Computed values

rev-vdW-DF2 gives SnCdO₂ in No. 31 (ε_[010] = +1.5%, uniaxial) an average volume per atom of 15.9 Å^3/atom.
PBEsol gives MnFe5CoGe in P2/m (P2/m order with 32% unlike pairs) an average volume per atom of 11.2 Å^3/atom.
PBEsol predicts that Sn₂Ga₂AgLiSe₈ in No. 44 has an average volume per atom of 23.6 Å^3/atom.
r2SCAN+D3(BJ) gives Te₂Se in No. 160 (pressure: 0.5 GPa) an average volume per atom of 30.3 Å^3/atom.
LDA predicts that Sn₃Au₂Ni₂ in No. 38 has an average volume per atom of 18.2 Å^3/atom.
HSE06 predicts that SnBa₂Te₃ in No. 15 (pressure: 3 GPa) has an average volume per atom of 37.4 Å^3/atom.
PBEsol gives NbScCN in No. 187 an average volume per atom of 11.1 Å^3/atom.
PBEsol gives CdPbSe₂ in No. 156 (pressure: 4 GPa) an average volume per atom of 29.9 Å^3/atom.
PET-OMat-S (machine-learned potential) predicts that InTi3Bi5 in P6/mmm has an average volume per atom of 28.4 Å^3/atom.
PBEsol gives FePd2Ni5 in I4/mmm (at 3 GPa) an average volume per atom of 11.5 Å^3/atom.
PBEsol predicts that Zn₂MgBa in No. 160 (ε_[0001] = -1%, uniaxial) has an average volume per atom of 26.3 Å^3/atom.
PET-OMat-S (machine-learned potential) predicts that MnFe14Co in Cmmm (-1% uniaxial strain along [100]) has an average volume per atom of 11.3 Å^3/atom.